Calculated properties

monoclinic Ag1 F2 O6 S2 (010) [P2₁/c, No. 14], terminated by half a plane of F, with O, half a plane of O, S, S, O, O, 2 O (out of 3 O), half a plane of F and 2 Ag beneath
functional: r²SCAN
change in distance of the outermost F atoms from the slab midplane on relaxation: -0.14 Å

MgCN2 [R-3m], (01-12) surface, ending in N over MgC
functional: r²SCAN
change in distance of the outermost N atoms from the slab midplane on relaxation: -0.12 Å

orthorhombic Ca2 Ga2 O5 (010) [Ima2, No. 46], terminated by half a plane of O, with O beneath
functional: r²SCAN
change in distance of the outermost O atoms from the slab midplane on relaxation: -0.32 Å

B2 TiRh (110) [Pm-3m, No. 221], TiRh-terminated, with TiRh beneath
functional: r²SCAN
change in distance of the outermost Rh atoms from the slab midplane on relaxation: -0.21 Å
change in distance of the outermost Ti atoms from the slab midplane on relaxation: 0.07 Å

orthorhombic I1 Tl1 (111) [Cmcm, No. 63], I-terminated, with Tl beneath
functional: r²SCAN+rVV10
change in distance of the outermost I atoms from the slab midplane on relaxation: -0.14 Å

La2MgMoO6 [P-1], (1-11) surface, ending in 2 O over O
functional: r²SCAN+U
change in distance of the outermost O atoms from the slab midplane on relaxation: -0.19 Å

orthorhombic Ge3 Ni1 Y1 (131) [Cmmm, No. 65], NiGe₃-terminated, with 2 Y beneath
functional: r²SCAN
change in distance of the outermost Ni atoms from the slab midplane on relaxation: -0.36 Å

CsGdSiS4 [P212121], (001) surface, ending in Cs over S
functional: r²SCAN+rVV10
change in distance of the outermost Cs atoms from the slab midplane on relaxation: -0.18 Å

tetragonal Ge2 Ho1 Pd2 (103) [I4/mmm, No. 139], Pd-terminated, with Ge beneath
functional: r²SCAN
change in distance of the outermost Pd atoms from the slab midplane on relaxation: -0.43 Å

trigonal ordered Sr₀.₅Ca₀.₅CuAs (0001) [P-3m1, No. 164], terminated by half a plane of Ca, with CuAs beneath
functional: r²SCAN
remark: The ionisation energy lies outside the usual range, so it may be wrong
change in distance of the outermost Ca atoms from the slab midplane on relaxation: -0.40 Å

monoclinic Rh1 Si1 (010) [P2₁/c, No. 14], Rh1 Si1-terminated, with Rh1 Si1 beneath
functional: r²SCAN
change in distance of the outermost Si atoms from the slab midplane on relaxation: -0.19 Å
change in distance of the outermost Rh atoms from the slab midplane on relaxation: -0.16 Å

LaSi [Cmcm], (021) surface, ending in La over Si
functional: r²SCAN
change in distance of the outermost La atoms from the slab midplane on relaxation: -0.01 Å